Computed values

With r2SCAN+rVV10, we obtain for Bi₅Os₂O₁₂ (C2/m, No. 12) a crystal density of 9.79 g/cm^3, an energy relative to competing phases of 59 meV per atom and a crystal binding energy relative to isolated atoms of 4.63 eV per atom.
With r2SCAN, we obtain for Li₃Ag₇Sn₂ (Fmmm, No. 69) a crystal density of 7.98 g/cm^3, an energy relative to competing phases of 23 meV per atom, a crystal binding energy relative to isolated atoms of 2.78 eV per atom and a N(EF) of 0.23 per eV per atom.
With r2SCAN, we obtain for Fe2Pt5 (C2/c) a crystal density of 17.59 g/cm^3, an energy relative to competing phases of 66 meV per atom, a crystal binding energy relative to isolated atoms of 5.63 eV per atom and a N(EF) of 0.68 per eV per atom.
With r2SCAN, we obtain for copper a crystal density of 9.26 g/cm^3, an energy relative to competing phases of 1 meV per atom, a crystal binding energy relative to isolated atoms of 3.89 eV per atom and a N(EF) of 0.29 per eV per atom. Experimentally, it has a density of 8.96 g/cm³ (cubic, 298 K) and a cohesive energy of 3.5 eV per atom (0 K).
Calculations on Ba₂Mg₃F₁₀ (C2/m, No. 12) with r2SCAN yield a crystal density of 4.51 g/cm^3, an energy relative to competing phases of -3 meV per atom and a crystal binding energy relative to isolated atoms of 5.19 eV per atom.
With r2SCANh, we obtain for NbGe₃₂Si₃₁ (P4̄3m, No. 215) a crystal density of 3.98 g/cm^3 and an energy relative to competing phases of 80 meV per atom.
With HSEsol, we obtain for Hg₈Cd₃OsTe₈S₄ (Cm, No. 8) a crystal density of 7.64 g/cm^3 and an energy relative to competing phases of 190 meV per atom.
With r2SCAN, we obtain for cubic Laves phase CaPd₂ a crystal density of 7.45 g/cm^3, an energy relative to competing phases of -79 meV per atom, a crystal binding energy relative to isolated atoms of 4.14 eV per atom and a N(EF) of 0.55 per eV per atom.